Computed values

hybrid DFT (HSE06) predicts that Al on Si's site next to C on Si's site in 4H-SiC (space group P63mc) (4H polytype, charge 0, spin 1/2, on the quasi-cubic site of Si and the quasi-cubic site of Si, about C1 symmetry, nucleus: Si with 4 C at 1.86 to 1.94 Å, 1.94 Å from the atom with the most spin) (remark: the isotropic part lacks core polarization) has a Fermi-contact hyperfine coupling a for silicon-29 of 23.3 MHz and an anisotropic part b of the silicon-29 hyperfine interaction (where A∥ = a + 2b) of -0.46 MHz. PBEsol on HSE06 geometries predicts that Zn on Si's site next to interstitial Ni in diamond cubic Si (space group Fd-3m) (charge 0, spin 1, about C3v symmetry, nucleus: Si with 4 Si at 2.34 to 2.37 Å and 1 Ni at 2.59 Å, 2.59 Å from the atom with the most spin, mean of 3 alike) (remark: the ground state is unsure; the isotropic part lacks core polarization) has a Fermi-contact hyperfine coupling a for silicon-29 of 2.26 MHz and an anisotropic part b of the silicon-29 hyperfine interaction (where A∥ = a + 2b) of 0.51 MHz. PBEsol on HSE06 geometries gives a silver interstitial defect (Ag<sub>i</sub>) in beta-Si<sub>3</sub>N<sub>4</sub> (space group No. 176) (charge -2, spin 1/2, about Cs symmetry, nucleus: Si with 4 N at 1.69 to 1.75 Å, 3.2 Å from the atom with the most spin, mean of 2 alike) (remark: this charge is never the stable one; the isotropic part lacks core polarization) a Fermi-contact hyperfine coupling a for silicon-29 of -38.2 MHz and an anisotropic part b of the silicon-29 hyperfine interaction (where A∥ = a + 2b) of -1.96 MHz.